Simulation summary

hybrid DFT (HSE06) run on C in Fd-3m, Al on C's site next to N on C's site, in its lowest form at each charge (remark: a charge isn't stable at this strain) finished: ε(+1/0) − E_VBM at -2% (001) biaxial strain, lowest-energy orientation = -0.030 eV, ε(+1/0) − E_VBM at +2% (001) biaxial strain, lowest-energy orientation = -0.145 eV, Fermi level above E_V at which the stable charge state changes between +1 and 0, for the lowest-energy defect orientation at +1% strain under uniaxial stress along [110] = -0.013 eV
hybrid DFT (HSE06) run on zinc-blende gallium arsenide, Ga on the As site next to Li in an interstitial position, charge-state-specific ground-state geometry (remark: the spin is unsure; it may have changed its form) finished: ε(+1/0) − E_VBM at -2% (001) biaxial strain, lowest-energy orientation = 0.106 eV
hybrid DFT (HSE06) run on zinc-blende ZnSe in F4̄3m, no. 216, In dopant on a Zn site next to a vacancy on the Se sublattice, charge-state-specific ground-state geometry (remark: it may have changed its form; not checked against measurements) finished: ε(+1/-1) − E_VBM at -2% (001) biaxial strain, lowest-energy orientation = 1.889 eV, Fermi level above E_V at which the stable charge state changes between +1 and -1, for the lowest-energy defect orientation at -1% strain under uniaxial stress along [110] = 2.025 eV
hybrid DFT (HSE06) run on diamond cubic Si in Fd-3m, Bi on Si's site next to a vacancy of Si, in its lowest form at each charge (remark: the spin is unsure; it may have changed its form) finished: ε(0/-1) − E_VBM at -2% (001) biaxial strain, lowest-energy orientation = 0.872 eV